{"compound": "Mn substituting for Al at the Σ7 (321)[-111] symmetric tilt grain boundary in CsCl-type NiAl", "system": "1.09 solute atoms per nm²", "method": "RPBE", "remark": "not checked against measurements", "minimum E_seg with respect to an equivalent bulk NiAl site (negative if bound) [eV]": -0.15}